[HISS] Si dangling bond (backed by three C) with the Si replaced by P, near the interface of Al2O3 on 4H-SiC(0001), 0.9 Å into the 4H-SiC from interface 1, the Si face, (0001), of 4H-SiC against Al2O3 (remark: one site in one model; not checked against measurements): passivation reaction energy (negative if exothermic) exchanging atoms with black P and Si (Fermi level at mid-gap of 4H-SiC) = -0.19 eV